At the PET-MAD-S 1.6 (machine-learned potential) level, monoclinic Sn2K2Se5 (#15) (4.5 GPa) shows an atomic volume of 26.4 Å³/atom. At the DFT-r2SCAN level, CaF2-type CoSi2 (biaxial ε_∥ = -2%, (001) plane) shows a mean density of states in a window of roughly ±0.2 eV centred on E_F of 0.318 states/eV per atom and a mean Fermi velocity ⟨v_F⟩ of 7.907 10⁵ m/s. According to DFT-PBEsol, B27 TiSi (biaxial ε_∥ = +1.5%, (010) plane) has a mean density of states in a window of roughly ±0.2 eV centred on E_F of 0.337 states/eV per atom, an energy relative to the unstrained structure of 5.611 meV atom⁻¹ and a direction-averaged in-plane stress σ_ip (positive for tension) of 4.086 GPa. At the PBE+U level, Cu2CoO3 (P21/m) shows a unit cell dimension a of 3.290 Å, a length of lattice vector b of 9.655 Å, a c-axis lattice parameter of 3.993 Å and a β angle of the conventional unit cell of 90.30 deg. According to r2SCAN+rVV10, tetragonal SnHfPb2O6 (#123) has a calculated energy gap of 2.92 eV. According to DFT (LDA), tetragonal PbTiSr2O6 (#123) has a heat of formation of -2.86 eV per atom. At the DFT-PBE level, rhombohedral ordered Sn0.3Ge0.7 (#160) shows a unit cell dimension a of 4.252 Å, a c-axis lattice parameter of 52.93 Å, a density of 5.196 g cm⁻³, a ⟨d_NN⟩ of 2.573 Å, a shortest center-to-vertex distance in the Sn coordination polyhedron of 2.638 Å and a longest Sn–X distance (X = first-shell neighbor) of 2.784 Å. According to DFT-PBEsol, monoclinic Ti2ZrHfS8 (#6) (biaxial ε_∥ = -3.6%, (001) plane) has a unit cell dimension a of 6.166 Å, a length of lattice vector b of 3.518 Å, a c-axis lattice parameter of 10.18 Å, a density of 4.885 g cm⁻³, a ⟨d_NN⟩ of 2.438 Å and a shortest center-to-vertex distance in the S coordination polyhedron of 2.373 Å. According to MACE-MPA-0 (machine-learned potential), Fe2PdNi (P4/mmm) (-1.5% biaxial strain in the (001) plane) has an energy relative to the unstrained structure of 3.929 meV atom⁻¹ and a direction-averaged in-plane stress σ_ip (positive for tension) of -3.468 GPa. At the GFN1-xTB (tight binding) level, AlB3N4 (Imm2) (at 3 GPa) shows an electron band mass of 0.74 m₀. According to DFT-r2SCAN, WMoN2 (P63/mmc) (+3% biaxial strain in the (0001) plane, other dimensions held) (remark: doubtful) has an energy relative to the unstrained structure of 45.85 meV atom⁻¹. At the DFT-PBEsol level, monoclinic ScLaSi2O7 (#5) (16 GPa) shows an atomic volume of 11.1 Å³/atom. As measured, Mg0.75Hg0.25 (P63/mmc) has a band gap of 0 eV (hP8 (Na3As), a metal, no gap). At the PW91 level, hexagonal ordered Mg0.75Hg0.25 (#194) shows a calculated energy gap of 0.00 eV. According to EAM (force field), cubic AlPt3 has an atomic volume of 15.0 Å³/atom. According to rigid-ion Morse (force field), monoclinic ZnMg2O3 (#12) (biaxial ε_∥ = -1%, (010) plane) has an energy relative to the unstrained structure of 2.110 meV atom⁻¹ and a direction-averaged in-plane stress σ_ip (positive for tension) of -3.661 GPa. According to DFT-PBEsol, InGa2As3 (Imm2) (at 1 GPa) has a G_VRH of 36.64 GPa, an E_Hill of 93.31 GPa, an isotropic Poisson ratio (VRH) of 0.273, a longitudinal sound speed in the polycrystalline material of 4.611 km s⁻¹, a v_t (polycrystal) of 2.576 km s⁻¹ and an elastic Debye temperature θ_D of 295.9 K.